Calculated properties

AlB₃N₃As in Cm was studied in DFT-r2SCAN, where its D(E) averaged from about 0.2 eV below to about 0.2 eV above EF equals 0.059 states/eV per atom.
Mg₃MoP₄ (magnesium molybdenum phosphide) in Pmn2₁ was studied in HISS+SOC (remark: without LO-TO splitting), where its highest optical phonon frequency at Γ equals 448 cm-1.
Within r2SCAN+rVV10, the Pt-Ag-Ti-Cu compound Pt₄AgTiCu₄ in Pmmm is found to have a D(E) averaged from about 0.2 eV below to about 0.2 eV above EF of 0.481 states/eV per atom.
ordered Cs₀.₅K₁.₅Te in P4̄m2 was studied in DFT-r2SCAN, where its crystal density equals 2.819 g/cm3, its average distance from each atom to its closest neighbor equals 3.619 Å, its a-axis length equals 5.949 Å, its unit-cell parameter c equals 8.411 Å and its average distance from the Te site to its 8 nearest neighbors equals 3.644 Å.
ordered ScIn₀.₅Ga₀.₅O₃ in P3̄m1 (-2% strain applied along the [0001] axis) was studied in WC, where its computed minimum direct band gap equals 2.101 eV.
CuGe₂As₃ in Imm2 was studied in r2SCAN+SOC (remark: doubtful: it includes the strain energy of another functional's geometry), where its E_form equals -0.07 eV atom⁻¹.
Within DFT-r2SCAN, ZnGa₂Se₂ (zinc gallium selenide) in R3̄m is found to have an E_form of -0.31 eV atom⁻¹.
Within r2SCAN+D3(BJ)-ATM, SrAg₂GaGe (strontium silver gallium germanide) in I4mm is found to have a computed bandgap energy of 0.00 eV.